First-principles data

Q: What does r2SCAN+rVV10 give for the reaction [C4H9O3P]H* + Hf(OtBu)4 → [C4H9O3P]Hf(OtBu)3* + tBuOH (Hf(OtBu)4 = tetrakis(tert-butoxo)hafnium) at a full inhibitor layer of butylphosphonic acid (bound by BuPO3H2 → PC4H10O3* + ½ H2; 5.4 per nm²), less one molecule per cell, on clean (111) facet of Cu (A = 1.48 nm² per cell) (remark: an unconfirmed saddle; the reference layer relaxed to a lower form)?
A: The shorter forming-or-breaking H-O distance at the TS is 1.03 angstrom, the longer reacting H-O distance at the transition state is 1.50 angstrom, the shorter forming-or-breaking Hf-O distance at the TS is 2.16 angstrom and the longer reacting Hf-O distance at the transition state is 2.83 angstrom.

Q: What does ωB97M-V//ωB97X-D3(BJ) give for gaseous MoCl5(SMe2)⁺ (singlet, cation of: pentachloro(dimethyl sulfide)molybdenum) (remark: a ground state's spin is unsure)?
A: The S–T gap E_triplet − E_singlet (without ZPVE) is -0.01 eV.

Task: estimate the r2SCAN+rVV10 on rev-vdW-DF2 geometries result for an ordered monolayer of the thiol C2H6S (R-SH → RS* + H*, R = ethyl, H* on a surface anion) on clean (111) facet of Cu2O (molecular coverage 3.23 nm⁻², 1 per periodic cell) (remark: this kind of calculation missed its lab check; such changes were mostly too negative; a non-stoichiometric surface may be more stable; includes a rearrangement of the surface).
Answer: work function change upon coating (vacuum level shift, no band bending) -0.79 eV

Task: estimate the RPBE//r2SCAN+rVV10 result for the etch step *HfCl + HCl(g) → *HfCl-Cl + H (on 1 O) (HCl splitting its H-Cl bond; once the site has reacted with 1 HCl) on pristine monoclinic HfO2(-111) (surface area of 1.31 nm² per cell) (remark: not checked against measurements).
Answer: ΔE_ads before reaction (negative if bound) -0.20 eV

Task: estimate the ωB97M-V//ωB97X-D3(BJ) result for gaseous AsO2(OH) (name: hydroxodioxoarsenic).
Answer: ΔE for cation relaxation from the neutral equilibrium structure -0.55 eV and energy of the optimised anion relative to the vertically formed anion -1.55 eV

Task: estimate the B2GP-PLYP-D3(BJ)//ωB97X-D3(BJ) result for the gas-phase dissociative ionization e⁻ + GaMeI2 → GaI2⁺ + CH3 + 2 e⁻ (remark: not checked against measurements).
Answer: minimum energy thermochemically required for the reaction at 0 K 10.23 eV

Task: estimate the DD-PBE0 on HSE06 geometries result for the N_As–V_Ga pair in gallium arsenide (charge -2, spin 1/2, about C1 symmetry, nucleus: Ga with 4 As at 2.46 to 2.50 Å, 2.47 Å from the atom with the most spin) (remark: the isotropic part lacks core polarization).
Answer: ⁶⁹Ga isotropic hyperfine coupling 29.2 MHz and b(⁶⁹Ga) (axial hf term, A∥ = a + 2b) 9.62 MHz

Task: estimate the r²SCAN result for polar orthorhombic (Pca21) Hf0.5Zr0.5O2 with Sr on 6.25% of the cation sites and compensating vacancies on 3.12% of the O sites (stress-free, one Hf15Zr15Sr2O62 SQS, monodomain, 1 = long axis, 3 = polarization direction with fluorite as the nonpolar reference) (remark: not checked against measurements).
Answer: elastic stiffness coefficient c11 (Voigt notation) 337 GPa, elastic stiffness coefficient c22 (Voigt notation) 348 GPa, elastic stiffness coefficient c33 (Voigt notation) 356 GPa, elastic stiffness coefficient c23 (Voigt notation) 115 GPa, elastic stiffness coefficient c13 (Voigt notation) 105 GPa and elastic stiffness coefficient c12 (Voigt notation) 130 GPa

Task: estimate the r2SCAN on r2SCAN+rVV10 geometries result for one HF molecule in F-doped silicon oxide (SiOF) with 7 at.% F (amorphous Si36F8O68 model) (remark: not checked against measurements; the glass is a bond-switching model; in some cells the gas only turns or shifts at the saddle).
Answer: gas permeation barrier, taken as the maximum insertion energy along the easiest path through the glass with respect to the free gas (median of 5 supercells) 0.01 eV and migration barrier from the lowest-energy site to the highest saddle point on the most favorable path through the glass, median across 5 simulation cells 0.35 eV

Task: estimate the ωB97M-V/SMD//B3LYP-D4 with 12 explicit outer waters result for the complexation equilibrium [Pb(H2O)6]²⁺ + C2H4NO2⁻ ⇌ [Pb(C2H4NO2)(H2O)3]⁺ + 3 H2O in water (ligand, in any protonation state: glycinate) (remark: this method missed its lab check; the method's mean absolute error on like measurements is 1.8 log units).
Answer: base-10 logarithm of the binding constant K at 25 °C 6.0 and ΔG° of reaction at 25 °C -34.3 kJ mol⁻¹

Q: What does HSE06 on r2SCAN geometries give for a Zn atom (bonded to 4 O; 2.80 Å from the defect) at an O vacancy holding two H (charge +2; as one H on metal and a hydroxyl; the missing O was bonded to 1 In, 1 Ga and 2 Zn; nearest metals In at 2.0 Å, Zn at 2.2 Å, Zn at 2.4 Å, Ga at 2.6 Å and Zn at 3.5 Å) in amorphous In-Ga-Zn oxide (In:Ga:Zn = 1:1:2) (remark: such values missed their lab check; a learned potential made the glass; includes a lasting rearrangement of the glass)?
A: The ⁶⁷Zn quadrupolar coupling constant C_Q is 10.0 MHz.

Task: estimate the r2SCAN on HSE06 geometries result for a V_B center in c-boron nitride (0 charge state, S = 3/2, nearly tetrahedral (Td) symmetry) (remark: such values missed their lab check; not corrected for spin contamination; values under 150 MHz may be the supercell's).
Answer: ZFS parameter D (spin-spin only) -1 MHz and magnitude of the zero-field splitting parameter E (spin-spin contribution only) 0.00 MHz

Task: estimate the RPBE//rev-vdW-DF2 result for CH2 surface species on an WSi2(112) slab (tetragonal, Si-terminated) (remark: the same calculation in rev-vdW-DF2 missed its lab check; the surface itself rearranges).
Answer: formation energy relative to CH4(g) and H2(g) 0.93 eV

Q: What does LAK give for a W(110)/a-HfO2/W(110) sandwich structure (interface #2) (remark: one small model of the interface; the same calculation in HSE06 failed its lab check)?
A: The E_CBM(oxide) − EF is 1.19 eV.

Q: What does r2SCAN + spin-orbit coupling + a Boltzmann size-effect model give for cubic Pd3In (space group #221) (grain-boundary-free, perfectly rough surfaces (p = 0), orientationally averaged) (remark: not checked against measurements; its bulk resistivity comes from a calculation that missed its lab check)?
A: The resistivity of a 5 nm wide square wire at 295 K is 32.6 micro-ohm cm, the resistivity of a 10 nm wide square wire at 295 K is 21.8 micro-ohm cm, the resistivity of a 20 nm wide square wire at 295 K is 16.2 micro-ohm cm and the resistivity of a 50 nm wide square wire at 295 K is 12.8 micro-ohm cm.

Task: estimate the r2SCAN+rVV10 result for the band of the O-C stretch of CH3 bonded to O (mixed with the skeletal bend at Ru bonded to O and 9 Ru; one mode per cell) at the reacting site before the step OMe* + H* → MeOH (earlier: MeOH dissociates at a bond to H) on uncovered (0001) face of ruthenium (in-plane cell area of 1.0 nm²).
Answer: average interatomic distance in the bonds that stretch 1.430 angstrom, longitudinal Cartesian force constant between the bonded atoms 17.3 eV/Å² and contribution of the assigned motion to the band 65 %

Task: estimate the PBEsol on r2SCAN+rVV10 geometries result for a short-circuited Al(001)/BaTiO3(001)/Al(001) capacitor with a tetragonal P4mm film (16 cation planes thick, ending in TiO2 below and BaO above, fcc Al strained to fit the film, abrupt single-domain model, polarized away from the top interface) (remark: the same calculation in HSE06 missed its lab check; an electrode reconstructed; carriers spilled into the film in r2SCAN+rVV10, so barriers and fields reflect a pinned band edge, not the interface).
Answer: n-type SBH (polarization away from the interface) -0.44 eV, electron Schottky barrier height with polarization pointing toward the interface -0.14 eV, EF − EV at the interface that the polarisation points away from 2.25 eV and p-type SBH (polarization into the interface) 1.96 eV

Task: estimate the r2SCAN-D4/SMD//B3LYP-D4 result for the aqueous cleavage of the Si-C bond of Si(CH3)3-CH3 (a cluster model of a low-k organosilicate) by acid hydrolysis with H3O⁺ (3 further explicit waters, etchant at 1 mol/L, an alternative to the lowest path found, direct path with no adduct) (remark: this method missed its lab check; probably too high, as the hydronium must stay beside the bond).
Answer: ΔG‡ at 25 °C (maximum rise in G from the reactants or any prior minimum) 151.9 kJ mol⁻¹

Task: estimate the HSE06 result for an O_P center in indium phosphide (μi = μi(pure element) for every species) (remark: not checked against measurements).
Answer: defect formation energy E^f for a mid-gap Fermi level -0.49 eV, most stable charge state with the Fermi level at midgap 1 e, defect formation energy at the valence band maximum (q = +1) -1.20 eV and defect formation energy at the valence band maximum (q = -1) 1.11 eV

Task: estimate the r²SCAN result for D1a WNi4 (relaxed using the r2SCAN functional).
Answer: a-axis ρ₀λ figure of merit in the constant-mean-free-path approximation 14.9 ×10⁻¹⁶ Ω m², resistivity–mean free path product for transport along c, constant-λ approximation 8.84 ×10⁻¹⁶ Ω m² and resistivity-mean free path product ρλ in the constant-λ approximation (from the orientationally averaged conductivity) 12.1 ×10⁻¹⁶ Ω m²

Q: What does HISS give for Cl-doped amorphous In-Ga-O (one Cl_O, In:Ga = 1:1) (remark: a learned potential made the glass; not checked against measurements; some of its traps are shallow in r2SCAN, and may ionise in a larger cell)?
A: The standard deviation over sites of the Fermi level at which charge states +1 and -1 have equal formation energy is 0.43 eV.

Task: estimate the ωB97M-V//ωB97X-D3(BJ) result for gaseous PtOBr2⁺ (cation of: dibromooxoplatinum).
Answer: spin degeneracy of the electronic ground state 2

Task: estimate the PBEsol on r2SCAN geometries result for an extra In atom in amorphous SiO2 of low density (charge +1, mean over cells) (remark: not checked against measurements; the glass is a bond-switching model).
Answer: barrier for 10 Å migration out of its deepest site 0.34 eV

Task: estimate the ωB97X-D3(BJ) result for gaseous Ru(OH)3⁻ (singlet, anion of: trihydroxoruthenium) (remark: a ground state's spin is unsure).
Answer: ZPE 1.111 eV, lowest harmonic wavenumber ν̃_min 155 cm^-1 and ω_max (harmonic) 3761 cm^-1

Q: What does r²SCAN give for an O atom (bonded to 2 In and 1 Ga; 3.88 Å from the defect) at interstitial H (charge -1; as H on metal; nearest metals In at 1.8 Å, In at 1.9 Å, Zn at 2.8 Å, Zn at 3.0 Å and Zn at 3.3 Å) in low-density non-crystalline InGaZnO4 (mass density 5.24 g/cm³) (remark: such values missed their lab check; a learned potential made the glass; usually not the lowest form at this charge; includes a lasting rearrangement of the glass)?
A: The ¹⁷O C_Q is 4.62 MHz and the quadrupolar asymmetry parameter ηQ is 0.42.

Q: What does r²SCAN give for Zr on Al's site in α-Al2O3 (space group R-3c) (charge +1)?
A: The smallest eigenvalue of the on-site force-constant matrix of Zr is 24.3 eV/Å², the intermediate principal value of the onsite force-constant tensor Φii of the zirconium atom is 35.7 eV/Å² and the on-site force constant of Zr along the stiffest direction is 35.7 eV/Å².

Q: What does scalar-relativistic r2SCAN give for an isolated pair of neutral Na and Mo atoms (lowest electronic state found, spin-unrestricted)?
A: The total spin squared ⟨S²⟩ at an interatomic distance of 0.2 Å is 3.75, the total spin squared ⟨S²⟩ at an interatomic distance of 0.25 Å is 3.75, the total spin squared ⟨S²⟩ at an interatomic distance of 0.3 Å is 0.75, the total spin squared ⟨S²⟩ at an interatomic distance of 0.35 Å is 0.75, the total spin squared ⟨S²⟩ at an interatomic distance of 0.4 Å is 3.76 and the total spin squared ⟨S²⟩ at an interatomic distance of 0.45 Å is 3.76.

Task: estimate the PBEsol result for wurtzite Al0.75Sc0.25N with Y on 8.33% of the cation sites ((0001) film at +2% biaxial strain, one quasi-random Al32Sc12Y4N48 cell) (remark: the same calculation in r2SCAN+rVV10 missed its lab check).
Answer: optical dielectric constant normal to the c-axis 5.53 and ε∞,∥ 5.84

Task: estimate the LC-ωPBE-D3(BJ)/SMD//B3LYP-D4 result for Si–O bond cleavage by aqueous H2F3⁻ in the low-k organosilicate cluster model Si(OSiH3)2(CH3)-OSiH3 (extra explicit waters: 3, etchant: 1 M, mechanism: associative) (remark: this method missed its lab check; in ωB97M-V/SMD it lies below a neighboring minimum, so is no barrier from that side).
Answer: G_rel of the second TS (Si–O bond rupture with 2 H transfers, 25 °C, isolated reactants = 0) 65.6 kJ mol⁻¹

Q: What does LAK on r2SCAN geometries give for an In atom (neighbours O at 2.16, 2.21, 2.22, 2.24, 2.25 and 2.29 Å; nearest metal Ga at 3.13 Å; 4.91 Å from the defect) at an O vacancy (charge +1; the missing O was bonded to 1 In, 1 Ga and 1 Zn; nearest metals Zn at 1.7 Å, Ga at 2.0 Å, In at 2.2 Å, Ga at 2.8 Å and Zn at 3.5 Å) in amorphous In-Ga-Zn oxide (In:Ga:Zn = 2:1:1) (remark: a learned potential made the glass; it may ionize in a larger cell; this form is never the stable one in HSE06)?
A: The s-orbital spin population in the atom's PAW sphere is 0.001 electrons, the p-electron spin moment of the atom within its PAW sphere is 0.001 electrons and the atomic d spin population ρd within the PAW radius is 0.001 electrons.

Q: What does LAK on r2SCAN geometries give for an In atom (bonded to 6 O; 3.45 Å from the defect) at interstitial H (charge -1; as H on metal; nearest metals In at 1.8 Å, In at 2.1 Å, Zn at 2.5 Å, Ga at 2.5 Å and Zn at 3.2 Å) in amorphous In-Ga-Zn-O (In:Ga:Zn = 4:2:3) (remark: such values missed their lab check, which had only other elements; a learned potential made the glass; usually not the lowest form at this charge; the sign means little, as η is near 1)?
A: The quadrupole coupling constant C_Q of ¹¹⁵In is -192 MHz.

Task: estimate the a collision-limit estimate on r2SCAN-D4//PBE0-D3(BJ) with Lindemann falloff result for the gas-phase reaction Al(CH3CH(CH2)CH3)2(Me-amd) → Al(CH3CH(CH2)CH3)(Me-amd)(CH2) + CH3CHCH3 (Me-amd: N,N'-dimethylacetamidinate) (remark: not checked against measurements).
Answer: log10 of the upper-bound first-order rate constant (s⁻¹) at 300 °C under 100 Pa of N2 -6.0